compound, symmetry, case, method, remark, result
copper monosulfide, "P4_2/mmc, No. 131", -, PBEsol+D3, -, density of electronic states g(E) within roughly 0.2 eV on either side of the Fermi level 0.366 states/eV per atom; Fermi-surface average of vF 6.640 10⁵ m/s
WMoCuAl5, P4/mmm, +1.6% biaxial strain in the (001) plane, PW91, doubtful, density of electronic states g(E) within roughly 0.2 eV on either side of the Fermi level 0.138 states/eV per atom